DFT results

| compound | symmetry | system | functional | remark | result |
|---|---|---|---|---|---|
| nitrogen vacancy (V_N) in the vicinity of the HfO2/GaN(0001) interface | - | 6.2 Å into the GaN from interface 2, the N face, (000-1), of GaN against HfO2, total charge +2, reaction: H in the N vacancy → the vacancy + H on a nearby anion | HISS | one path at one site in one model; an end point may not be fully relaxed; a higher saddle may be missing; the path dips below its end; the products have a lower arrangement; not checked against measurements | reverse energy barrier 0.93 eV |
| SiO2 film on (11-20)-oriented 4H-SiC | - | Si vacancy with added 2 H (charge -2; 2.2 Å into the 4H-SiC from the interface; nearest its centre are H at 0.8 Å, H at 0.8 Å and C at 1.8 Å) in a stack | PBEsol on HSE06 geometries | atoms' shifts narrowly missed their lab check; one small model of the interface | initial-state Si 2p BE shift due to the defect for the atom with the highest of 3 distinct values 2.9 Å from its center -0.87 eV; initial-state Si 2p core-electron binding energy shift (ΔCEBE) induced by the defect on one atom lying 3.0 Å from its centre, the lower in value of 2 classes at that radius -1.11 eV; change in Si 2p binding energy on introducing the defect (initial-state model, single atom, higher in value of 2 kinds of site 3.0 Å from the defect centre) -0.91 eV; initial-state Si 2p core-electron binding energy shift (ΔCEBE) induced by the defect on one atom lying 3.1 Å from its centre, the lower in value of 2 classes at that radius -1.23 eV; change in Si 2p binding energy on introducing the defect (initial-state model, single atom, higher in value of 2 kinds of site 3.1 Å from the defect centre) -0.95 eV; defect-induced initial-state ΔEB(O 1s) for one atom at a distance of 3.1 Å from the defect center -1.25 eV |
| amorphous In-Ga-Zn oxide (In:Ga:Zn = 3:2:1) | - | O atom (bonded to 3 In at 2.10 to 2.23 Å), defect-free, quenched sample 6 | LAK on r²SCAN geometries | such values missed their lab check; a learned potential made the glass | ¹⁷O quadrupolar coupling constant C_Q 5.34 MHz |
| RhCl(CO)2* → RhCl(CO)* + CO* on C2H5/Rh(111) (C2H5 precoverage = 5.0 nm⁻²) | - | supercell area of 1.01 nm² | r²SCAN+rVV10//rev-vdW-DF2 | the same calculation in rev-vdW-DF2 missed its lab check on clean surfaces' barriers; the layer rearranges into a higher form than its reference, and a lower one may exist; the saddle has no imaginary mode on a rigid slab; the slab's lower magnetic state isn't used; the top lies below the separated reactants or products | activation energy (Ea) relative to the adsorbed reactant state -0.01 eV |
| HfO2 (hafnium oxide) | - | Hf knock-on, baddeleyite-type monoclinic phase, a < b < c, β = 99°, 7 O neighbours, 192 atoms at 0 K, PKA launched ≈3° from [010], at 38° to the closest bond vector, impact parameter 1.3 Å to the O atom 1.6 Å along the path, one run with a 42.8 eV PKA | RPBE on r²SCAN geometries | not checked against measurements | highest potential energy of any trajectory frame, referenced to the ideal crystal 29.04 eV |
| adsorbate-free Ru(0001) | - | band of the bend of CH bonded to two C and Ru (the 6th highest in wavenumber of 6 such; 3 modes per cell) at the reacting site before the step C5H5* → C5H4* + H* (earlier: Cp is adsorbed alone), 1.0 nm² surface cell | PBEsol | not checked against measurements | integrated IR absorption intensity per cell, polarised along the surface normal 14 km/mol |
| interstitial P in the Pd(111) subsurface | - | 1.7 P/nm², most stable site at a depth of 2.15–4.3 Å | rev-vdW-DF2 | this method missed its lab check on pure metals | ΔE_abs for PH3(g) → P(abs) + 3/2 H2(g) (negative if exothermic) -1.17 eV; energy referenced to phosphorus adsorbed on the surface 0.86 eV |
| adsorbed C2H2 on CoAl(110) (mixed Al/Co termination, Al(CH3) precoverage 7.7 nm⁻²) | - | supercell area of 0.91 nm² | rev-vdW-DF2 | - | adsorption-induced work function shift Δφ -0.18 eV; highest harmonic vibrational frequency of the adsorbate 2959 cm-1 |
| the aqueous equilibrium [Mo(OH)4(H2O)2] + C6H6O2 ⇌ [Mo(C6H4O2)(OH)2(H2O)2] + 2 H2O | - | ligand, in any protonation state: catecholate | ωB97M-V/SMD//B3LYP-D4 with 12 explicit outer waters | not checked against measurements, and ωB97M-V/SMD's mean absolute error on binding constants is 2.5 log units | log10(Keq) at T = 25 °C 6.8; ΔrG° at 25 °C -38.9 kJ/mol |
| cubic Y2O3 | Ia-3 | Ge on Y's site next to Zr on Y's site, charge +1, spin 1/2, on the Y site with 6 O at a mean 2.28 Å and the Y site with 6 O at a mean 2.28 Å, about C1 symmetry, nucleus: O with 1 Ge at 1.85 Å and 3 Y at 2.34 to 2.52 Å, 1.85 Å from the atom with the most spin | HSE06 | this charge is never the stable one | integrated p spin density inside the atomic PAW sphere 0.063 electrons |
| cleavage of the Al–Sb bond by HCl in water for the Al(OH)2(H2O)-SbH2 cluster model of AlSb | - | with 3 extra waters treated explicitly, 1 mol L⁻¹ preassembled etchant, metal first coordinates the incoming group | PBE0-D3(BJ)/SMD//B3LYP-D4 | this method missed its lab check; the change with temperature is unreliable; the metal has fewer neighbors than in many solids, so may react far more easily than its film; the metal may hold too few waters; ωB97M-V's barriers on metals are below measured ones | log10 of the pseudo-first-order Eyring rate constant per bond in s⁻¹ at 80 °C and 1 mol/L preassociated etchant 6.3 |
| amorphous In-Ga-Zn-O (In:Ga:Zn = 1:3:2) | - | Ga atom (neighbours O at 1.84, 1.84 and 1.87 Å; nearest metal Zn at 2.79 Å; 1.93 Å from the defect) with the most spin in its sphere at an O vacancy with one H 3.9 Å away (charge 0; as H on metal; the missing O was bonded to 2 Ga and 1 Zn; the metals nearest to the vacant site are Zn at 1.4 Å, Ga at 1.9 Å, Ga at 2.3 Å, Zn at 3.1 Å and Zn at 3.7 Å) | LAK on r²SCAN geometries | a learned potential made the glass; this form is never the stable one in HSE06 | s-orbital spin population in the atom's PAW sphere 0.074 electrons; p component of the local spin magnetization in the PAW sphere 0.105 electrons; l = 2 spin population in the atom's PAW augmentation sphere 0.007 electrons |
| isolated slab with 6 metal-atom layers built from bulk ferroelectric Pca21 HfO2 in the (010) orientation | - | c-polar, 2×1 surface cell (53 Å²), clean faces, 2 Y_Hf + 1 V_O, in the middle of the film | r²SCAN+rVV10 | not checked against measurements; includes the doped film's leaving its phase | dopant-induced mean bond-vector change of cation layer 1 (layers counted from the face with the higher vacuum level prior to doping) 0.11 angstrom; dopant-induced mean bond-vector change of cation layer 2 (layers counted from the face with the higher vacuum level prior to doping) 0.35 angstrom; dopant-induced mean bond-vector change of cation layer 3 (layers counted from the face with the higher vacuum level prior to doping) 0.57 angstrom; dopant-induced mean bond-vector change of cation layer 4 (layers counted from the face with the higher vacuum level prior to doping) 0.45 angstrom; dopant-induced mean bond-vector change of cation layer 5 (layers counted from the face with the higher vacuum level prior to doping) 0.45 angstrom; dopant-induced mean bond-vector change of cation layer 6 (layers counted from the face with the higher vacuum level prior to doping) 0.27 angstrom |
| hydroxylated anatase TiO2(001) slab with 4.7 terminally bound OH per nm² of surface | - | surface Ti atom (bonded to 5 O, and to F of the adsorbate; 1.5 Å below the adsorbate-free surface's top heavy atom) beside reacted HF (split into F (on Ti) and H (on O)), adsorbed at an areal density of 0.78/nm² | r²SCAN ΔSCF on r²SCAN+rVV10 geometries | its lab check passed, but had no case like this; the real surface's full reconstruction is left out; its calibration, in a metal, may not carry over; other products may be lower; less sure for a transition metal in a compound | BE(Ti 2p3/2) relative to E_vac of the surface prior to adsorption (single-line experimental calibration) 463.48 eV |
| β-Ga2O3 | C2/m | Al on Ga's site next to Ti on Ga's site, charge +1, on the Ga site with 6 O at 1.94 to 2.07 Å, atom: Al with 6 O at 1.87 to 2.01 Å, part of the defect | PBEsol ΔSCF on r²SCAN geometries | such values missed their lab check, which had only other elements | ΔEB(Al 2p) relative to Al_Ga (q = 0) 0.48 eV |
| bare Ni(111) substrate | - | ordered monolayer of the carboxylic acid C12H24O3 (R-COOH → RCOO* + ½ H2, R = 11-hydroxyundecyl), 5.5 molecules per square nanometre, with 2 in the computational cell | optB88-vdW on rev-vdW-DF2 geometries | not checked against measurements | energy change per molecule on reaction of the gas with the uncoated surface (negative if energy is released) -2.30 eV |
| silylated α-cristobalite SiO2(101) (OSiMe3 coverage 2.4 nm⁻², OH coverage 2.4 nm⁻²) | - | band of the rock of CH3 bonded to Si (mixed with the antisymmetric Si-C stretch of CH3 bonded to Si; the 3rd highest in wavenumber of 3 such; one mode per cell) at the reacting site after the step O-H* + HfCl4 → O-HfCl3* + HCl, 1.6 nm² surface cell | r²SCAN+rVV10 | such values missed their lab check in r2SCAN+rVV10; one of several forms of this termination; the product may have lower forms | wave number (harmonic) 706 cm-1; harmonic frequency with H replaced by D 554 cm-1 |
| Ru diffusion along the Cu(111)/β-Si3N4(0001) coincidence interface | - | domain-matched at 9:1 surface unit cells, 0° twist, Si3N4 carrying strains of -0.3% and -0.3% | PBEsol | the same calculation in r2SCAN missed its lab check; an idealized interface | energy barrier for migration along [-101] of the pair formed by Ru on a Cu site and a Cu vacancy 1.86 eV; energy barrier for migration along [1-21] of the pair formed by Ru on a Cu site and a Cu vacancy 1.86 eV |
| interstitial H in amorphous In-W-O with an In/W atomic ratio of 5/1 | - | model 3 (165 atoms/cell) | HSE06 | a learned potential made the glass; the activation energy is too high, to judge by measurements on In-Ga-Zn oxides | effective long-range hopping barrier with the deepest site as energy zero, charge +1 1.23 eV |
| amorphous indium gallium oxide with an atomic In:Ga ratio of 1:5 | - | H atom (neighbours Ga at 1.65 Å (which has 5 O), Ga at 1.72 Å (4 O); nearest O at 2.43 and 2.43 Å) at interstitial H (charge -1; as H on metal; nearest metals Ga at 1.6 Å, Ga at 1.7 Å, Ga at 2.7 Å, Ga at 3.1 Å and Ga at 3.1 Å) | r2SCAN | such values missed their lab check, which had only other elements; a learned potential made the glass; usually not the lowest form at this charge | ²H quadrupolar coupling constant (C_Q) 0.080 MHz; electric field gradient asymmetry parameter 0.33 |
| interstitial Ti in amorphous LaAlO3 | - | q = 0, ensemble mean over amorphous models, lowest-energy site in each | HSE06 on r²SCAN geometries | not checked against measurements; a learned potential made the glass; charge or spin leaves the guest in some cells | solution energy referenced to the isolated Ti atom -2.34 eV |
| Ti3SiC2 | P63/mmc | interstitial V | PBEsol on r²SCAN geometries | - | local magnetic moment on V 0 μB |
| bare GaN(10-10) | - | surface N atom (bonded to 3 Ga, and to C of the adsorbate; 0.1 Å above the adsorbate-free surface's top heavy atom) beside intact adsorbed hexafluoroacetylacetone (enol), coverage 1.01 per nm² | HSE06 ΔSCF on r²SCAN+rVV10 geometries | its lab check passed, but had no case like this; at best metastable, as a reacted form is lower | BE(N 1s) relative to E_vac of the surface prior to adsorption (single-line experimental calibration) 402.58 eV; XPS chemical shift of N 1s from the substrate component 0.79 eV |
| clean InN(0001)-(2×2) surface with In adatoms | - | reaction B(C2H5)3(g) → B(C2H5)2* + C2H5* (dissociative adsorption; B(C2H5)2 goes to the In adatom and C2H5 to the In rest atom) at an adatom and the nearest rest atom (bare In and bare In), 1.30 nm² supercell | HSE06-D3(BJ)//r²SCAN+rVV10 | r2SCAN+rVV10 missed its lab check on barriers; the path was followed in a higher electronic state | TS energy vs. separated reactants 0.18 eV; barrier for the reverse reaction 0.35 eV |
| Hf0.5Zr0.5O2, tetragonal, S.G. P42/nmc, cation sites 3.12% Si and 3.12% Ce | - | 0 GPa, Hf15Zr15SiCeO64 quasirandom supercell, single configuration | HSE06 | not checked against measurements; the tetragonal cell is distorted, and is tetragonal only on average | tr(ε∞)/3 4.54 |
| interstitial Mo in amorphous GeSe2 | - | defect charge 0, ensemble average over cells | HSE06 on r²SCAN geometries | not checked against measurements; a learned potential made the glass; an electronic state is unsure; the guest binds to a flaw of the glass in some cells; a lower path may be missing | diffusion barrier for 10 Å of travel starting at the global-minimum site 2.73 eV |
| amorphous In-Ga-Zn-O (In:Ga:Zn = 3:1:1) | - | O atom (bonded to 4 In; 3.21 Å from the defect) at an O vacancy (charge 0; the missing O was bonded to 4 In; nearest metals In at 1.9 Å, In at 2.3 Å, In at 2.6 Å, In at 2.6 Å and In at 2.8 Å) | r2SCAN | such values missed their lab check; a learned potential made the glass; it may ionize in a larger cell | ¹⁷O quadrupolar coupling constant C_Q 3.14 MHz; electric field gradient asymmetry parameter 0.56 |
| regular Ga-O bond near the interface of Al2SiO5 on GaN(0001) | - | 0.1 Å into the amorphous Al2SiO5 from interface 1, the Ga face, (0001), of GaN against Al2SiO5, total charge 0, reaction: Ga-O + H2 → Ga-H + H-O | r2SCAN | one path at one site in one model; not checked against measurements | ΔEIS vs. neutral site + H2(g) 0.88 eV; apparent reaction barrier measured from the isolated neutral site and gaseous H2 2.09 eV |
| periclase (MgO) | - | (N_O + F_O) complex, charge +1, spin 1/2, about C2 symmetry, nucleus: O with 6 Mg at 2.08 to 2.15 Å, 2.92 Å from the atom with the most spin, mean of 2 alike | DD-PBE0 on HSE06 geometries | - | a_iso(¹⁷O) -8.47 MHz; electron–nuclear dipolar coupling constant T for ¹⁷O (A∥ = A_iso + 2T) -4.96 MHz; eQV_zz/h at the ¹⁷O nucleus -0.34 MHz; spin-up minus spin-down electron count in the atom's Voronoi cell 0.027 electrons |
| 3/4-ML F-covered AlN(0001) (ML = one F per top Al) after uptake of 6.0 HF per nm² | - | removal of one surface atom as AlF3(g), 1.00 nm² supercell | r²SCAN+rVV10 | not checked against measurements; a rebuilt layer, which a real surface needn't reach; an upper bound; the polar slab has an unscreened field | energy cost of removal at the easiest site found, with any ligands abstracted from the surface 3.09 eV |
| amorphous indium zinc oxide with an atomic In:Zn ratio of 5:1 | - | non-defective | LAK ΔSCF on r²SCAN geometries | such values missed their lab check; a learned potential made the glass | change in mean BE difference (O 1s minus Zn 2p) relative to crystalline ZnO, upper extreme of 7 quenched samples -0.35 eV; 1-sigma scatter of the change in the average XPS binding energy difference O 1s − Zn 2p (7 quenched samples) 0.08 eV |
| Si2N2O | Cmc21 | (P_Si + F_O) complex, charge -2, C1 symmetry, atom: the defect's F, with 1 Si as neighbours | PBEsol at r²SCAN's lattice | - | ωE (stiffest axis, all other atoms clamped) 711 cm-1 |